Simulation summary

compound; observed; method; volumetric mass density [g/cm3]; decomposition energy (negative if stable) [meV atom⁻¹]; cohesion energy [eV/atom]
hexagonal rubidium antimonide; Rb3Sb (cubic): density = 3.64 g/cm³ (X-ray density); DFT (PBE); 3.09; -56; 1.62